DFT results

Calculations on the reaction Ru(EtCp)2 → Ru(EtCp)* + EtCp* (Ru(EtCp)2 = bis(ethylcyclopentadienyl)ruthenium) on Cu2O(100) with 5.6 bridging OH per nm² (a model of copper's native oxide) (1.43 nm² cell, gas at 10 Pa) with transition-state theory on optB88-vdW//r2SCAN+rVV10 (remark: r2SCAN+rVV10 missed its lab check on sticking probabilities; the product can fall back, so it assumes a further step that takes 1 s; the saddle may be that of another motion; with estimated vibrations) yield a log10 of the net rate per site in s⁻¹ at 150 °C, ignoring competing reactions of -34.0, a log10 of the net rate per site in s⁻¹ at 250 °C, ignoring competing reactions of -30.1, a log10 of the net rate per site in s⁻¹ at 350 °C, ignoring competing reactions of -27.5 and a log10 of the net rate per site in s⁻¹ at 450 °C, ignoring competing reactions of -25.5.
With ωB97M-V//ωB97X-D3(BJ), we obtain for the gas-phase dissociation GeEtCl⁻ → GeCl + C2H5⁻ (remark: not checked against measurements) a dissociation energy (T = 0 K) of 3.80 eV.
Calculations on an In atom (neighbours O at 2.10, 2.12, 2.15, 2.19, 2.22 and 2.41 Å; nearest metal Ga at 2.95 Å) in indium gallium oxide (amorphous, 3 In per 1 Ga) (defect-free, quenched sample 4) with r2SCAN ΔSCF (remark: not checked against measurements; a learned potential made the glass) yield an In 3d core-level binding energy shift relative to the In average in the defect-free film of -0.18 eV.
With HISS, we obtain for an N vacancy near the Si₃N₄/Al₀.₂₅Ga₀.₇₅N interface, polar faces of Al₀.₂₅Ga₀.₇₅N (1.8 Å into the amorphous Si3N4 from interface 2, the N face, (000-1), of Al0.25Ga0.75N against Si3N4, at a site bonded to 3 Si) (remark: one site in one model; the same calculation in HSE06 missed its lab check) a +3/+2 CTL relative to the Al₀.₂₅Ga₀.₇₅N VBM of 1.54 eV, a +2/+1 CTL relative to the Al₀.₂₅Ga₀.₇₅N VBM of 2.44 eV and a +1/-1 CTL relative to the Al₀.₂₅Ga₀.₇₅N VBM of 2.79 eV.
Calculations on the reaction Hf(NMe2)4 → Hf(NMe2)3* + NMe2* (Hf(NMe2)4 = tetrakis(dimethylamido)hafnium) at a full inhibitor layer of iodoethane (bound by EtI → C2H4* + I* + ½ H2; 2.7 per nm²) on pristine W(110) (1.48 nm² cell) with optB88-vdW//r2SCAN+rVV10 (remark: not checked against measurements; the inhibitors move aside, over an unknown barrier) yield a ΔE_rxn (separated reactants → adsorbed products) of -0.74 eV.
With PBE0-D3(BJ)/SMD//B3LYP-D4, we obtain for the aqueous cleavage of the Sn-O bond of Sn(OH)3-OSn(OH)3 (a cluster model of SnO2) by HF2⁻ (3 further explicit waters, etchant at 1 mol/L, a path on which the metal first binds the new group) (remark: this method missed its lab check; includes the metal's uptake of water; the metal may hold too few waters; forms with a further bridge, which can be much lower, were left out) a ΔG of the reactant complex vs. separated reactants (25 °C) of -41.3 kJ mol⁻¹, a Gibbs free energy difference ΔG at 25 °C of transition state 1 (Sn-F formation accompanied by H transfer) with respect to the sum of the isolated reactants of -28.3 kJ mol⁻¹, a ΔG of the first intermediate (bond unbroken, new non-aqua ligand on the metal) vs. separated reactants at 25 °C of -72.0 kJ mol⁻¹, a Gibbs free energy of TS2 (Sn–F bond formation with H transfer) relative to the separated reactants at 25 °C of -41.3 kJ mol⁻¹, a ΔG of the second intermediate vs. separated reactants (bond intact, new ligand other than H2O on the metal, 25 °C) of -103.0 kJ mol⁻¹ and a free energy at 25 °C of the third activated complex (cleavage of the Sn-O bond) with the separated reactants taken as zero of -60.4 kJ mol⁻¹.
With ωB97X-D3(BJ), we obtain for gaseous B(SH)2⁻ (singlet, anion of: bis(sulfanyl)boron) an E_ZPE of 0.564 eV, a min. harmonic vib. freq. of 279 1/cm and a highest harmonic frequency of 2368 1/cm.
With rev-vdW-DF2, we obtain for the cubic CoSi (301) surface in P2₁3, No. 198 (outer planes as cut: Si/Si/Co/Co at depths of 0.0/0.1/0.4/0.6 Å) (remark: not checked against measurements) an E_vac − EF of 4.76 eV. In the lab, CoSi (P213) shows a work function of 4.87 eV (polycrystal).
Calculations on the gas-phase reaction MoOF4 + cyclo[OSiH2OSiH2OSiH2OSiH2] → MoO(OSiH2OSiH2OSiH2OSiH2F)F3 (second reactant: a molecular model of a siloxane ring of four Si; surface modeled: silica) with ωB97M-V//ωB97X-D3(BJ) (remark: not checked against measurements; the new group bends back onto the metal, which a surface may not allow) yield a molar reaction enthalpy ΔrH at T = 298 K of -72.9 kJ mol⁻¹, a ΔGr at 1 bar and 100 °C of -5.2 kJ mol⁻¹, a ΔGr at 1 bar and 200 °C of 12.6 kJ mol⁻¹, a ΔGr at 1 bar and 300 °C of 30.0 kJ mol⁻¹ and a ΔGr at 1 bar and 400 °C of 47.2 kJ mol⁻¹.
With ωB97X-D3(BJ), we obtain for the first-order saddle point on the gas-phase reaction path from HfI₄ + SiF(OH)(OSiH₃)₂ to Hf(OSiF(OSiH₃)₂)I3 + HI (singlet path; second reactant: a molecular model of a silanol beside a fluoride; surface modeled: silica) (remark: another of the model's groups binds in the highest saddle, which may lie too low) a length of the forming H–I bond of 1.74 Å and a BO_Mayer(H–I) of the forming bond of 0.71.
With RPBE, we obtain for a lone Ag ad-atom on Ti(0001) (remark: the same calculation in r2SCAN+rVV10 missed its lab check on barriers) an adatom migration barrier for hopping in the most favourable direction of 0.033 eV.
With HISS, we obtain for Sc on Ga's site next to a vacancy of Ga in wurtzite GaN in P63mc (net spin 2 μB at charge +1 and 3 μB at charge 0) (remark: may be a broken-symmetry spin state; the spin is unsure; the pair isn't bound at some charges; this method missed its lab check) a donor level (1+/0) above Ev of 1.09 eV and a donor level (1+/0) below Ec of 2.96 eV.
With optB88-vdW//rev-vdW-DF2, we obtain for the reaction Ru(C6H6)(tmm)(g) + 8 O3(g) → Ru(s) + C6H6(g) + 4 CO2(g) + 3 H2(g) + 8 O2(g) (tmm: trimethylenemethane) (remark: this method missed its lab check, putting depositions too far uphill) a reaction energy without zero-point or thermal corrections of -28.43 eV, a free energy change of the reaction at 200 °C, 1 bar of each gas of -33.32 eV, a free energy change of the reaction at 300 °C, 1 bar of each gas of -34.26 eV and a free energy change of the reaction at 400 °C, 1 bar of each gas of -35.19 eV.
With DFT (PBEsol), we obtain for Y-doped wurtzite GaN with Y on 33.3% of cation sites ((0001) film at -3% biaxial strain, one quasi-random Ga32Y16N48 cell, uniform polarization reversal through the layered hexagonal structure) a spontaneous polarization Ps (half the switched charge along c) of 122.0 μC/cm².
Calculations on Mg on Ag's site at the intrinsic stacking fault on (111) in Ag in Fm-3m (relative to its site in the bulk) with RPBE on rescaled r2SCAN geometries (VASP) (remark: not checked against measurements) yield a relative energy of the site with local hexagonal stacking at a distance of 1.2 Å from the middle of the fault of -0.008 eV and a site energy at 3.6 Å from the fault center (cubic stacking) of -0.001 eV.
With PBE0-D3(BJ)//ωB97X-D3(BJ), we obtain for the gas-phase dissociative electron attachment e⁻ + GeMe3(OiPr) → GeMe2(OiPr)⁻ + CH3 (remark: not checked against measurements) a thermochemical threshold at 0 K of 1.83 eV.
With r2SCAN+rVV10//rev-vdW-DF2, we obtain for the reaction 3 Mo(C6H6)2(g) + 2 SiH3Cl(g) → Mo3Si(s) + 6 C6H6(g) + SiCl2(g) + 3 H2(g) (remark: this method missed its lab check, putting depositions too far uphill) a reaction energy without zero-point or thermal corrections of -4.32 eV, a free energy change of the reaction at 200 °C, 1 bar of each gas of -7.84 eV, a free energy change of the reaction at 300 °C, 1 bar of each gas of -8.54 eV and a free energy change of the reaction at 400 °C, 1 bar of each gas of -9.25 eV.
Calculations on rhombohedral MgZr₂ in R-3m, No. 166 (r2SCAN structure) with r2SCAN + Boltzmann transport with a constant mean free path (remark: this method missed its lab check; the mean Hall coefficient's sign depends on the scattering that is assumed; so anisotropic that a polycrystal's value can lie far from the mean) yield an ordinary Hall coefficient for B ∥ a and ωcτ ≪ 1 at 295 K (RH < 0 for electrons) of -3.06 ×10⁻¹⁰ m³/C, a RH (ordinary, B → 0, B ∥ c, T = 295 K, negative if electron-like) of -4.46 ×10⁻¹⁰ m³/C and an orientationally averaged weak-field ordinary Hall coefficient at 295 K of -3.53 ×10⁻¹⁰ m³/C.
With r2SCAN on r2SCAN+rVV10 geometries, we obtain for a surface Ge atom (bonded to 3 Ge, and to Si of the adsorbate; 0.5 Å below the adsorbate-free surface's top heavy atom) beside reacted SiHCl3 (split into Cl2HSi (on Ge) and Cl (on Ge)) on bare Ge(100), with buckled dimers (p(2×2)) (coverage 0.78 per nm²) (remark: other products may be lower) a ground-state q_Bader(Ge) of -0.08 e and a net Bader charge of the core-ionized germanium atom, core-hole charge included of -0.59 e.
Calculations on the point defect Pd_C in 3C-SiC in F-43m, No. 216 (charge +2, no free-carrier scattering) with PBEsol (partly with r2SCAN force constants) + T-matrix and Boltzmann transport (remark: the same calculation in r2SCAN missed its lab check on dopants that give free carriers; the defect's scattering is probably a little low; may not be converged in the phonon mesh; from a small supercell, whose images affect the defect strongly) yield a 300 K lattice thermal conductivity at a defect density of 1E17 cm-3 of 482 W/m·K, a phonon thermal conductivity at room temperature and a defect density of 1 × 10¹⁸ cm⁻³ of 470 W/m·K, a lattice thermal conductivity (LTC) with 1 × 10^19 defects/cm^3 at room temperature of 397 W/m·K and a κL at room temperature with 1 × 10²⁰ defects/cm³ of 187 W/m·K.
Calculations on a Ga atom (bonded to 4 O; to 5 O without the defect; 2.38 Å from the defect) at an O vacancy (charge 0; the missing O was bonded to 2 In, 1 Ga and 1 Zn; nearest metals In at 1.9 Å, In at 2.2 Å, Ga at 2.4 Å, Zn at 3.0 Å and Zn at 3.4 Å) in non-crystalline In–Ga–Zn oxide with [In]:[Ga]:[Zn] = 2:1:3 with HSE06 on r2SCAN geometries (remark: such values missed their lab check; a learned potential made the glass; includes a lasting rearrangement of the glass) yield a ⁷¹Ga quadrupolar coupling constant C_Q of 24.7 MHz.
Calculations on gaseous GeMe(SiH3) (name: methyl(silyl)germanium) with CCSD(T)//ωB97X-D3(BJ) (remark: not checked against measurements) yield a vertical ionization potential of 8.33 eV, an adiabatic IE of 7.78 eV, an E(neutral) − E(anion) with both at the neutral equilibrium geometry of 1.16 eV, an adiabatic electron affinity (EA_a) of 1.31 eV and an anion vertical electron detachment energy (VEDE) of 1.40 eV.
With r2SCAN meta-GGA, we obtain for Rh-site Cl at the [1-10] symmetric tilt Σ3 (112) grain boundary in CsCl-type RhAl (substituting on the most compressed Rh site, one solute atom per 0.87 nm²) (remark: not checked against measurements) a solute binding energy relative to a substitutional site in bulk RhAl, negative if bound of -0.65 eV.
With B2GP-PLYP-D3(BJ)//ωB97X-D3(BJ), we obtain for the gas-phase ion-pair formation e⁻ + Zn(OSiMe3)2 → Zn(OSiMe3)⁺ (rearranged) + OSiMe3⁻ + e⁻ (remark: not checked against measurements) a thermochemical threshold at 0 K of 7.60 eV.
With PBE0-D3(BJ)//ωB97X-D3(BJ), we obtain for the SnH₂⁺ (weakly bound cluster of fragments) + NH₂ + 2e⁻ product channel of electron collisions with SnH₂(NH₂) in the gas phase (remark: not checked against measurements) a thermochemical threshold at 0 K of 9.86 eV.
With LAK on r2SCAN geometries, we obtain for an O atom (neighbours Ga at 1.89 Å (which has 4 O), Ga at 1.95 Å (4 O), Ga at 1.99 Å (5 O); H at 1.54 Å; 1.54 Å from the defect) with the most spin in its sphere at interstitial H (charge 0; as H on metal; nearest metals Ga at 1.8 Å, Ga at 1.9 Å, Ga at 2.4 Å, Ga at 2.9 Å and Ga at 3.0 Å) in a-Ga₂O₃ (remark: a learned potential made the glass; the structure isn't a minimum in HSE06; this form is never the stable one in HSE06) a ¹⁷O isotropic hyperfine coupling constant of -175 MHz, a ¹⁷O hyperfine tensor eigenvalue closest to zero of -132 MHz, a principal ¹⁷O HFCC (middle in magnitude) of -132 MHz and an oxygen-17 principal hyperfine parameter A of largest magnitude of -260 MHz.
With rev-vdW-DF2, we obtain for adsorbed Ti(C₂H₅)Br₃ on Al-terminated Al₃Ti(110) a net Bader charge of the adsorbate of -1.62 e, a ΔWF on adsorption, 1.4 nm² per adsorbate of 0.07 eV and a largest harmonic frequency of the adsorbed species of 3000 1/cm.
With r2SCAN+rVV10, we obtain for wurtzite AlN with Zn on 25% of the cation sites and Si on 25% of the cation sites (stress-free, one quasi-random Al24Zn12Si12N48 cell, single domain) (remark: not checked against measurements) an elastic modulus C11 of 377 GPa, an elastic modulus C12 of 136 GPa, an elastic modulus C13 of 108 GPa, an elastic modulus C33 of 398 GPa and an elastic modulus C44 of 107 GPa.
Calculations on the point defect Siᵢ in tetragonal Zr₂Si in I4/mcm, No. 140 with r2SCAN meta-GGA yield a defect relaxation volume (192-site supercell) of 22.7 Å³ and a distance from the point-defect atom to the closest zirconium atom of 2.33 Å.
With transition-state theory on optB88-vdW//r2SCAN+rVV10, we obtain for the reaction [C6H6N]* + Ru(EtCp)2 → EtCp* + [C6H6N]Ru(EtCp) (Ru(EtCp)2 = bis(ethylcyclopentadienyl)ruthenium) at a full inhibitor layer of aniline (bound by aniline + OH* → C6H6N* + H2O; 4.2 per nm²) on amorphous HfO₂ with 6.7 OH/nm² (1.19 nm² cell, gas at 10 Pa) (remark: not checked against measurements; from a constrained structure, not a true saddle; one patch of a glass that a learned potential made; with estimated vibrations) a log10(k/s⁻¹) from the adsorbed state at 250 °C of -41.9.
Calculations on Mo(CH₃NCH₂) on the (321) surface of molybdenum with rev-vdW-DF2 yield a shortest bond from adsorbate Mo to surface Mo of 2.46 Å, a nearest-neighbour C_ads–Mo_surf distance of 2.32 Å, a nearest-neighbour N_ads–Mo_surf distance of 2.12 Å, a length of the longest C-H bond within the adsorbed species of 1.12 Å, an adsorbate Mo–N bond length of 2.19 Å and a length of the longest C-N bond within the adsorbed species of 1.47 Å.
With r2SCAN meta-GGA, we obtain for H added to a threefold-coordinated Si atom (bonded to three C) near the 4H-SiC(11-20)–SiO₂ interface (0.8 Å into the 4H-SiC from interface 2) (remark: one site in one model; a lower structure may be missing; the same calculation in HSE06 missed its lab check) a ΔE_pass (molecular H₂ reference, EF at 4H-SiC midgap, negative if exothermic) of -1.36 eV.